formula & space group & case & method & remark & result \\
\hline
amorphous InGaZnO4 of low density (5.24 g/cm³) & - & O atom (neighbours Ga at 1.79 Å (which has 4 O), Ga at 1.82 Å (3 O), Zn at 1.96 Å (4 O); 2.84 Å from the defect) at an O vacancy (charge +1; the missing O was bonded to 1 Ga and 2 Zn; nearest metals Ga at 1.9 Å, Zn at 2.3 Å, Zn at 2.3 Å, Zn at 3.1 Å and In at 3.7 Å) & LAK on r2SCAN geometries & not checked against measurements; a learned potential made the glass; this form is never the stable one in HSE06 & isotropic ¹⁷O hyperfine coupling -69.4 MHz; principal ¹⁷O hyperfine value (smallest in size) -58.9 MHz; principal ¹⁷O hyperfine value (middle in size) -59.0 MHz; principal ¹⁷O hyperfine value (largest in size) -90.4 MHz \\
a-Al2O3 with a surface OH coverage of 7.2 per nm² & - & H2 adsorbed on a full inhibitor layer of pivalic acid (bound by tBuCOOH + OH* → C5H9O2* + H2O; 3.6 per nm²), 1.11 nm² cell & HSE06-D3(BJ)//r2SCAN+rVV10 & r2SCAN+rVV10 missed its lab check on layers' densities and losses; one patch of a glass that a learned potential made; the slab has a lower form & molecular adsorption energy (negative if bound) -0.06 eV \\
gaseous InMe2(SMe) & - & name: (methanethiolato)dimethylindium & binary-encounter-Bethe (BEB) theory on Hartree-Fock orbitals with an ωB97M-V threshold & not checked against measurements & peak total electron-impact ionization cross section 16.9 Å²; electron energy at the peak of the ionization cross section 70 eV \\
diamond cubic Si & Fd-3m, #227 & substitutional Ga next to a H interstitial defect, charge 0, Cs symmetry, local vibrational mode: the highest of 2, mainly a stretch of Si-H & r2SCAN meta-GGA & rough, as the stretch pulls hard on its neighbours & isotope shift of the harmonic wavenumber (D in place of the defect's H) -649.8 cm-1; harmonic H/D wavenumber ratio (D in place of the defect's H) 1.401 \\
the gas-phase dissociative electron attachment e⁻ + RhCp(CO)(PMe3) → RhCp(CO)⁻ + PMe3 & - & - & B2GP-PLYP-D3(BJ)//ωB97X-D3(BJ) & not checked against measurements & thermochemical threshold energy at 0 K 1.26 eV \\
amorphous Si3N4 surface with 4.3 NH2 and 4.3 NH groups per nm² & - & In atom (bonded to 3 C, and to N of the surface) of intact adsorbed InMe3, coverage 0.86 per nm² & r2SCAN+rVV10 & one small patch, and a learned potential made the glass; the surface is metastable, as it has a lower form; at best metastable, as a reacted form is lower & shortest bond length In-C 2.19 Å; longest bond length In-C 2.20 Å; bond length In-N (to the surface) 2.38 Å; height above the adsorbate-free surface's top heavy atom 0.9 Å \\
non-crystalline Si2N2O & - & reaction Si-N + H2O → Si-OH + H-N of one molecule with one Si-N bond, at one 1.75 Å bond picked as typical, with the attacked Si bonded to 1 O and 3 N, and the leaving N to 3 Si at angles of 87° and 134° to the bond & r2SCAN+rVV10 & barely checked against measurements; a learned potential made the glass; other bonds change too; probably about 0.2 eV too low, to judge by coupled cluster on molecules; includes the molecule's move from another atom, where it may react more easily; the attacked bond doesn't fully break & activation barrier (from the molecule's lowest state beside the bond) 2.35 eV \\
Pd5Ca & P6/mmm, #191 & r2SCAN structure & HSE06 + Boltzmann transport with a constant mean free path & the same calculation in r2SCAN missed its lab check; the mean Hall coefficient's sign depends on the scattering that is assumed & ordinary weak-field Hall coefficient at 295 K (negative if electron-like) (field along a) 0.109 ×10⁻¹⁰ m³/C; ordinary weak-field Hall coefficient at 295 K (negative if electron-like) (field along c) 1.21 ×10⁻¹⁰ m³/C; ordinary weak-field Hall coefficient at 295 K (negative if electron-like) (averaged over directions) 0.475 ×10⁻¹⁰ m³/C \\
Sr3Ti2O7 (Ruddlesden-Popper) & - & (001) film at +1% biaxial strain, space group I4/mmm, the ideal Ruddlesden-Popper cell's axes a ≤ b, single domain at 0 K and fixed strain & r2SCAN+rVV10 with PBEsol's Born charges and ε∞ & this method missed its lab check; functionals disagree on whether it's polar & mean static permittivity 650; static permittivity normal to the film 25.9; static permittivity along a 960; static permittivity along b 960; static permittivity along c 25.9 \\
HF on Si-terminated Mo3Si(110) & - & - & rev-vdW-DF2 & - & F-H bond length within the adsorbate 0.95 Å \\
B-Ta2O5 & C2/c & La on Ta's site, with the pure elements as reservoirs & HSE06 hybrid DFT & a hybrid suits this metal reservoir poorly; not checked against measurements & formation energy with Fermi level in mid gap 2.38 eV; most stable charge with Fermi level in mid gap -2 e; formation energy with Fermi level at valence band top (charge +4) -0.31 eV; formation energy with Fermi level at valence band top (charge +2) 1.19 eV; formation energy with Fermi level at valence band top (charge 0) 3.73 eV; formation energy with Fermi level at valence band top (charge -2) 7.14 eV \\
gas-phase reaction Mo(NEtMe)5 → Mo(NHMe)(NEtMe)4 + C2H4 & - & - & PBE0-D3(BJ) & - & magnitude of the transition state's imaginary frequency 1073 cm-1; C-H distance in the transition state (breaking bond) 1.675 Å; N-C distance in the transition state (breaking bond) 1.565 Å; N-H distance in the transition state (forming bond) 1.150 Å \\
bare W(110) slab & - & reaction MoOF4 → MoOF3* + F* at a full inhibitor layer of acetic acid (bound by AcOH → C2H3O2* + ½ H2; 7.4 per nm²), 1.48 nm² cell & r2SCAN+rVV10 & an unconfirmed saddle; its electronic state is in doubt; the inhibitors move aside, over an unknown barrier & reacting Mo-F distance at the transition state 2.34 Å; reacting F-W distance at the transition state 3.49 Å \\
N2H4/a-HfO2 with 6.7 surface OH groups per nm² & - & coverage 0.84 per nm², intact & HSE06-D3//r2SCAN+rVV10 & not checked against measurements; one small patch, and a learned potential made the glass & adsorption energy (negative if bound) -1.39 eV \\
Li/Al co-substituted wurtzite ZnO with cation-site fractions of 16.7% Li and 16.7% Al & - & stress-free, one quasi-random Zn32Li8Al8O48 cell & DFT-LDA & the same calculation in r2SCAN+rVV10 missed its lab check & optical permittivity perpendicular to c 4.08; optical permittivity along c 4.19 \\
Hf in place of one Si atom in the top plane of the Si-terminated NbSi2(10-12) surface & - & - & rev-vdW-DF2 & this method missed its lab check on pure metals & substitution energy (Hf taken from solid Hf, Si returned to solid Si) 1.16 eV; segregation energy (from the like site 4.1 Å deep, negative if this site is favored) -0.28 eV \\
hydroxylated α-quartz SiO2(0001) (9.7 geminal OH/nm²) & - & N atom (in C12H33N4Zr; bonded to H, 2 C and Zr; donating an H bond to O) of reacted Zr(NEtMe)4 (turned into C12H33N4Zr (with H from the slab, on O)), coverage 0.70 per nm² & PBEsol ΔSCF on r2SCAN+rVV10 geometries & not checked against measurements; other products may be lower & core-level N 1s binding-energy shift (relative to N bonded to 2 C and Zr in gaseous Zr(NEtMe)4) 2.48 eV \\
first transition state in the aqueous cleavage of the Si-O bond of Si(OH)3-OSi(OH)3 (a cluster model of SiO2) by HF with H3PO4 & - & 3 further explicit waters, etchant at 1 mol/L, its parts already together, associative path; at this point: Si-F forms and H transfer & ωB97M-V/SMD//B3LYP-D4 & - & Si-O Wiberg bond order (bond to the leaving group) 0.68; intrinsic atomic orbital charge on the central Si 1.93 e; intrinsic atomic orbital charge on the leaving O -1.01 e; Si-F Wiberg bond order (forming bond) 0.21 \\
rutile TiO2 & - & (100) film at -2% biaxial strain, space group Pnnm & DFT (PBEsol) & not checked against measurements & lowest zone-center optical phonon (24-atom cell, no LO-TO splitting) 29 cm-1; highest zone-center optical phonon (24-atom cell, no LO-TO splitting) 804 cm-1 \\
first transition state in the aqueous oxidation of the Si-Ge bond of Si(OSiH3)3-GeH3 (a cluster model of SiGe under its native oxide) by H2O2 & - & 3 further explicit waters, etchant at 1 mol/L, multistep oxidation; at this point: Si-O forms and 4 H transfers & ωB97M-V/SMD//B3LYP-D4 & - & Si-Ge Wiberg bond order (bond to the leaving group) 0.83; intrinsic atomic orbital charge on the central Si 1.53 e; intrinsic atomic orbital charge on the leaving Ge 0.14 e; Si-O Wiberg bond order (forming bond) 0.55 \\
4H-SiC & P63mc & Ge migration by the vacancy mechanism, path: the lowest for long-range travel, on Si's site, paired with a vacancy of Si, charge 0 & HSE06 hybrid DFT & a rival form or path lies close; the pair may not be bound; not checked against measurements & migration volume (positive if pressure raises the barrier) 10.8 Å³ \\
O vacancy in W(110)/m-HfO2(010)/W(110) with Δn_O = +5.6 nm⁻² & - & 1.9 Å from the electrode's outer plane at interface 2, at a site bonded to 2 Hf + 1 W, 9.4×10¹³ per cm² & DFT (PBEsol) & one site in one model & number of Bader electrons that the electrode gains from the defect 0.75 \\
a-InGaZnO (In:Ga:Zn = 2:1:3) & - & O atom (bonded to 3 In and 1 Zn; 3.76 Å from the defect) at interstitial H (charge -1; as a hydroxyl; nearest metals Zn at 2.5 Å, Zn at 2.5 Å, Zn at 2.6 Å, In at 2.7 Å and In at 2.7 Å) & HSE06 on r2SCAN geometries & such values missed their lab check; a learned potential made the glass; metals trap two of the electrons, and in HSE06 such forms are almost never as stable as charge +1; includes a lasting rearrangement of the glass; the sign means little, as η is near 1 & quadrupole coupling C_Q of ¹⁷O -2.77 MHz \\
amorphous In-Ga-Zn oxide (In:Ga:Zn = 1:1:4) & - & Ga atom (neighbours O at 1.87, 1.92, 1.94, 1.95 and 2.02 Å; nearest metal Zn at 2.99 Å; 2.47 Å from the defect) at interstitial H (charge +1; as a hydroxyl; nearest metals Ga at 2.5 Å, Zn at 2.5 Å, Zn at 2.6 Å, Zn at 2.7 Å and In at 2.8 Å) & HSE06 ΔSCF on r2SCAN geometries & not checked against measurements; a learned potential made the glass; without the cell's charged background, about 0.2 eV higher per unit of positive charge & core-level Ga 2p binding-energy shift (relative to its element's mean in the defect-free film) 0.23 eV \\